Computed values

[DFT (r2SCAN)] Ga19Sb15P4 (R3): mass per unit volume = 5.34 g/cc, E_coh = 3.04 eV/atom
[r2SCAN+U] Bi2FeInO6 (P21/c, #14): mass per unit volume = 8.81 g/cc
[r2SCAN+U] HgNiO2 (R-3m): mass per unit volume = 9.34 g/cc, E_compound − E_competing phases = 12 meV atom⁻¹
[DFT (r2SCAN)] Nb3Si2B2 (Immm, #71): mass per unit volume = 6.68 g/cc, E_compound − E_competing phases = 166 meV atom⁻¹, E_coh = 6.42 eV/atom, Fermi-level density of states = 0.39 per eV per atom
[DFT (r2SCAN)] TiNiPd2 (Cmcm, #63): mass per unit volume = 9.69 g/cc, E_compound − E_competing phases = 37 meV atom⁻¹, E_coh = 4.94 eV/atom, Fermi-level density of states = 0.24 per eV per atom
[r2SCAN+rVV10] YSe2S (Cmcm): mass per unit volume = 5.29 g/cc, E_compound − E_competing phases = -7 meV atom⁻¹, E_coh = 4.69 eV/atom, Fermi-level density of states = 0.15 per eV per atom
[DFT (r2SCAN)] cubic Y2O3: mass per unit volume = 5.02 g/cc, E_compound − E_competing phases = -550 meV atom⁻¹, E_coh = 7.22 eV/atom [expt.: density 5.03 g/cm³ (cubic, X-ray density), cohesive energy 7.27 eV per atom (cubic, atomization enthalpy at 298 K, thermochemical cycle)]
[DFT (r2SCAN)] RuOs2B6 (Pmmn, #59): mass per unit volume = 11.10 g/cc, E_compound − E_competing phases = -1 meV atom⁻¹, E_coh = 6.90 eV/atom, Fermi-level density of states = 0.19 per eV per atom
[DFT (r2SCAN)] Sr12Nd4O15 (Im-3m, #229): mass per unit volume = 5.74 g/cc, E_compound − E_competing phases = 100 meV atom⁻¹, Fermi-level density of states = 0.24 per eV per atom
[DFT (r2SCAN)] LiMgGeSi2N5 (P21, #4): mass per unit volume = 3.68 g/cc, E_compound − E_competing phases = 96 meV atom⁻¹, E_coh = 5.04 eV/atom
[DFT (r2SCAN)] Pt2IrO6 (P42/mnm, #136): mass per unit volume = 11.55 g/cc, E_compound − E_competing phases = 33 meV atom⁻¹, E_coh = 4.62 eV/atom, Fermi-level density of states = 0.15 per eV per atom
[DFT (r2SCAN)] CrTiN2 (R-3m): mass per unit volume = 5.79 g/cc, E_compound − E_competing phases = 29 meV atom⁻¹, E_coh = 5.81 eV/atom, Fermi-level density of states = 0.25 per eV per atom
[DFT (r2SCAN)] Na3Li3As2 (P21/m, #11): mass per unit volume = 2.46 g/cc, E_compound − E_competing phases = 17 meV atom⁻¹, E_coh = 2.39 eV/atom
[DFT (r2SCAN)] LiSrCu2Sb2 (P-3m1, #164): mass per unit volume = 5.98 g/cc, E_compound − E_competing phases = 15 meV atom⁻¹, E_coh = 3.29 eV/atom, Fermi-level density of states = 0.37 per eV per atom
[r2SCAN+rVV10] CuAl2 (P4/mmm): mass per unit volume = 4.27 g/cc, E_compound − E_competing phases = 99 meV atom⁻¹, E_coh = 3.97 eV/atom, Fermi-level density of states = 0.23 per eV per atom [expt.: CuAl2 (θ, I4/mcm): density 4.36 g/cm³]
[DFT (r2SCAN)] ScTaC2 (R-3m, #166): mass per unit volume = 8.87 g/cc, E_compound − E_competing phases = -38 meV atom⁻¹, E_coh = 7.63 eV/atom, Fermi-level density of states = 0.12 per eV per atom
[r2SCAN+rVV10] SiI2 (P-3m1): mass per unit volume = 4.58 g/cc, E_compound − E_competing phases = 310 meV atom⁻¹, E_coh = 2.61 eV/atom
[DFT (r2SCAN)] Cu9Cd3GeSb3Se13 (R3): mass per unit volume = 5.92 g/cc, E_compound − E_competing phases = 40 meV atom⁻¹, E_coh = 3.16 eV/atom
[DFT (r2SCAN)] CsLa2ZnTe4I (I4/mcm, #140): mass per unit volume = 5.73 g/cc, E_compound − E_competing phases = 83 meV atom⁻¹, E_coh = 3.75 eV/atom
[DFT (r2SCAN)] Li2ScAg11B4 (P-3m1, #164): mass per unit volume = 8.02 g/cc, E_compound − E_competing phases = 58 meV atom⁻¹, E_coh = 3.70 eV/atom, Fermi-level density of states = 0.27 per eV per atom
[r2SCAN+U] Cu2MgMn3O8 (R-3m, #166): mass per unit volume = 5.17 g/cc, Fermi-level density of states = 0.116 per eV per atom
[DFT (r2SCAN)] HfTi2SnO7 (Cm, #8): mass per unit volume = 6.08 g/cc, E_compound − E_competing phases = 116 meV atom⁻¹, E_coh = 6.52 eV/atom
[r2SCAN+rVV10] TaRuBi (F-43m, #216): mass per unit volume = 13.36 g/cc, E_compound − E_competing phases = 229 meV atom⁻¹, E_coh = 5.87 eV/atom
[r2SCANh] TlScTi7O16 (P1, #1): mass per unit volume = 3.62 g/cc
[DFT (r2SCAN)] Ba4ScNb3O12 (Im-3m, #229): mass per unit volume = 6.37 g/cc, E_compound − E_competing phases = 12 meV atom⁻¹, E_coh = 6.54 eV/atom, Fermi-level density of states = 0.27 per eV per atom
[r2SCAN+U] LiBaV2Si4O12 (P21/m, #11): mass per unit volume = 4.05 g/cc
[r2SCAN+rVV10] calcite-type ScBO3 (R-3c): mass per unit volume = 3.47 g/cc, E_compound − E_competing phases = -8 meV atom⁻¹, E_coh = 7.13 eV/atom [expt.: density 3.47 g/cm³ (calcite, X-ray)]
[r2SCAN+rVV10] KTe2 (I4/mmm, #139): mass per unit volume = 4.36 g/cc, E_compound − E_competing phases = 48 meV atom⁻¹, E_coh = 2.63 eV/atom, Fermi-level density of states = 0.29 per eV per atom
[r2SCAN+rVV10] NiAs-type ScTe (P63/mmc): mass per unit volume = 5.66 g/cc, E_compound − E_competing phases = -16 meV atom⁻¹, E_coh = 4.72 eV/atom, Fermi-level density of states = 0.68 per eV per atom [expt.: density 5.65 g/cm³ (hexagonal, 298 K)]
[r2SCAN+U] HfMoO4 (C2/m, #12): mass per unit volume = 7.72 g/cc, E_compound − E_competing phases = 56 meV atom⁻¹
[r2SCAN+U] CaSnW2O8 (C2, #5): mass per unit volume = 6.60 g/cc, E_compound − E_competing phases = 52 meV atom⁻¹
[DFT (r2SCAN)] Fe2CoPt (Fm-3m): mass per unit volume = 11.70 g/cc, E_compound − E_competing phases = 110 meV atom⁻¹, E_coh = 5.10 eV/atom, Fermi-level density of states = 1.02 per eV per atom